Computed values

At the PBEsol level, ZnPdRhLi [F-43m, #216] shows a lowest q = 0 optical phonon frequency ν_opt (minus sign if imaginary) of 159.5 1/cm.

According to PBEsol, zircon-type ScVO4 [I41/amd] has a lowest q = 0 optical phonon frequency ν_opt (minus sign if imaginary) of 100.0 1/cm.

According to r2SCAN, HgAg2GeS3Te [Cm, #8] (+3% (001) biaxial strain) has a lowest q = 0 optical phonon frequency ν_opt (minus sign if imaginary) of 14.52 1/cm.

At the r2SCAN level, BiIrPb2O6 [R-3, #148] shows a lowest q = 0 optical phonon frequency ν_opt (minus sign if imaginary) of 77.22 1/cm.

According to MACE-MPA-0+D3(BJ) (machine-learned potential), NiSr2BaO4 [C2/c, #15] (external pressure of 5 GPa) has a lowest q = 0 optical phonon frequency ν_opt (minus sign if imaginary) of 58.82 1/cm.

According to GFN1-xTB (tight binding), Ge3Si [Pmma] has a lowest q = 0 optical phonon frequency ν_opt (minus sign if imaginary) of 53.24 1/cm.

At the PBEsol level, AuPd2V [P4/mmm, #123] ([100] axis strained uniaxially by -0.75%) shows a lowest q = 0 optical phonon frequency ν_opt (minus sign if imaginary) of 76.36 1/cm.

At the r2SCAN level, hexagonal barium dibromide shows a lowest q = 0 optical phonon frequency ν_opt (minus sign if imaginary) of 37.82 1/cm, a mean clamped-ion dielectric constant of 3.454, a directionally averaged long-wavelength refractive index of 1.859 and a signed birefringence (n_ε − n_ω) of -0.025. In experiments on BaBr2 (Pnma), the refractive index is 1.75 (at 589 nm, 298 K).

At the r2SCAN level, RuMn5 [Cmmm, #65] (remark: doubtful: it relaxed to a cell whose proportions differ from the given one's by over 8%) shows a lowest q = 0 optical phonon frequency ν_opt (minus sign if imaginary) of 176.0 1/cm.

According to PET-MAD-S 1.6+D3(BJ) (machine-learned potential), ordered Mg0.25Cd0.25Zn0.5Se [I-42m, #121] has a lowest q = 0 optical phonon frequency ν_opt (minus sign if imaginary) of 60.97 1/cm, a directionally averaged lattice thermal conductivity κ_L at 300 K of 8.282 W/mK, a basal-plane (⊥ c) lattice thermal conductivity at T = 300 K of 8.695 W/mK, a c-axis phonon thermal conductivity κ_ph at T = 300 K of 7.457 W/mK and an isotopically pure lattice thermal conductivity κ_pure at 300 K, averaged over x, y and z of 8.595 W/mK.

According to r²SCAN+rVV10, SnGeBi2S5 [R3m, #160] (remark: doubtful: differences from other cells or methods may come from unequal k-meshes, smearings or other settings) has a lowest q = 0 optical phonon frequency ν_opt (minus sign if imaginary) of 28.30 1/cm.

According to PET-MAD-S 1.6 (machine-learned potential), SnV4C2Se [P-6m2, #187] has a lowest q = 0 optical phonon frequency ν_opt (minus sign if imaginary) of 84.26 1/cm.

At the r2SCAN level, AgNaF6 [R-3, #148] ([1-100] axis strained uniaxially by +2%) shows a lowest q = 0 optical phonon frequency ν_opt (minus sign if imaginary) of 90.27 1/cm, a mean clamped-ion dielectric constant of 2.699 and a directionally averaged long-wavelength refractive index of 1.643.

At the SevenNet-0 (machine-learned potential) level, Rh3BaGe2 [P6/mmm, #191] shows a lowest q = 0 optical phonon frequency ν_opt (minus sign if imaginary) of 45.50 1/cm.

At the PBEsol level, GaZnCuSr [R3m, #160] shows a lowest q = 0 optical phonon frequency ν_opt (minus sign if imaginary) of 76.98 1/cm, a ρ_ph(300 K) in the ab plane of 20.04 μΩ·cm, a phonon-limited electrical resistivity ρ_c at 300 K of 68.76 μΩ·cm, a λ of 0.608 and an electron mean free path at 300 K of 5.774 nm.

According to PBEsol, YNaAs2O7 [C2, #5] (uniaxial strain ∥ [100]: +2%, transverse dimensions constant) has a lowest q = 0 optical phonon frequency ν_opt (minus sign if imaginary) of -33.65 1/cm, a mean clamped-ion dielectric constant of 3.109 and a directionally averaged long-wavelength refractive index of 1.763.

According to r2SCAN, Cd2Au2YMg [P-3m1, #164] (+0.5% (0001) biaxial strain) has a lowest q = 0 optical phonon frequency ν_opt (minus sign if imaginary) of 47.55 1/cm.

According to PBEsol, TiSnHf2O8 [Cmm2, #35] has a lowest q = 0 optical phonon frequency ν_opt (minus sign if imaginary) of 87.07 1/cm, a mean clamped-ion dielectric constant of 5.331 and a directionally averaged long-wavelength refractive index of 2.309.

At the BEEF-vdW level, AgCl3 [R-3m, #166] shows a lowest q = 0 optical phonon frequency ν_opt (minus sign if imaginary) of -81.24 1/cm.

At the r²SCAN+D3(BJ) level, ordered BeCdSe1.5S0.5 [Cm, #8] shows a lowest q = 0 optical phonon frequency ν_opt (minus sign if imaginary) of 38.50 1/cm, a mean clamped-ion dielectric constant of 5.982 and a directionally averaged long-wavelength refractive index of 2.446.

At the HSE06 level, chalcopyrite CuGaS2 [I-42d] (+0.75% biaxial strain in the (001) plane) shows a lowest q = 0 optical phonon frequency ν_opt (minus sign if imaginary) of 79.53 1/cm.

According to PBEsol, SnAg2SSe2 [Cmc2_1, #36] has a lowest q = 0 optical phonon frequency ν_opt (minus sign if imaginary) of 25.93 1/cm, a directionally averaged lattice thermal conductivity κ_L at 300 K of 0.611 W/mK and an isotopically pure lattice thermal conductivity κ_pure at 300 K, averaged over x, y and z of 0.612 W/mK.

At the PET-MAD-S 1.6 (machine-learned potential) level, Si2CSn [Fmm2, #42] shows a lowest q = 0 optical phonon frequency ν_opt (minus sign if imaginary) of 153.8 1/cm.

At the r2SCAN level, MgBeAsH [P3m1] (on the lattice of MgBePH) shows a lowest q = 0 optical phonon frequency ν_opt (minus sign if imaginary) of 157.9 1/cm.